DFT results

* Sr12Bi11Cu12CmS36 (Pm): HSE calculated band gap Eg 2.22 eV
* K3Rh9In3Sn8 (Pmm2): r2SCAN+rVV10 calculated density 7.17 g/cm^3, signed distance to the hull of all other phases (positive above) 110 meV per atom, E_coh per atom 4.31 eV per atom, total density of states (TDOS) at EF 0.53 per eV per atom
* Hf3ZrO8 (P-1), oxygen vacancy: r2SCAN, against HSE06's band edges oxygen vacancy donor level below the conduction band minimum 1.46 eV, depth of the defect's deepest level from the nearer band edge 2.04 eV
* Nb12Si11B (Amm2), (120) surface: GGA-PBEsol γ_surf 1.95 J/m²